H-covered Si(001)-2×1 with rebonded SB steps, reaction GeH4(g) + H* → GeH3* + H2(g) (exchange with a surface group; the molecule's Ge atom gives one of its own H atoms to the leaving group, and takes the surface's) at a surface Si atom that is rebonded to a step, slab model with a 4.73 nm² lateral cell by ωB97M-V//r2SCAN+rVV10 with a CCSD(T) cluster correction (remark: not checked against measurements) → adsorption energy before reaction (negative if bound) -0.27 eV, reaction energy (from the separated reactants to the separated products) -0.28 eV, reaction energy (from the separated reactants to the adsorbed products, before desorption) -0.29 eV, desorption energy of the gaseous product 0.00 eV
amorphous SiO2 (4.1 OH/nm²), etch step (*O)SiF3 + HF(g) → *OH + SiF4(g) (HF breaking the last Si-O back bond; once the site has reacted with 1 HF), initial Si site coordination: 3 F at 1.56/1.57/1.57 Å + 1 O at 1.59 Å, A_cell = 1.45 nm² by rev-vdW-DF2//r2SCAN+rVV10 (remark: not checked against measurements; one patch of a glass that a learned potential made; one site of one small amorphous model; the surface is metastable, as it has a lower form) → adsorption energy before reaction (negative if bound) -0.69 eV, reaction energy (from the separated reactants to the separated products) -0.10 eV, reaction energy (from the separated reactants to the separated products, at the best site found) -0.22 eV, reaction energy (from the separated reactants to the adsorbed products, before desorption) -0.33 eV, desorption energy of the gaseous product 0.22 eV